Simulation summary

Al substituting for Mo at the (211) twin boundary in C11b MoSi2 (substituting on the most compressed Mo site, one solute atom per 0.85 nm²) was studied in r²SCAN (remark: not checked against measurements), where its segregation energy from a substitutional site in bulk MoSi2 (negative if bound) equals -0.88 eV.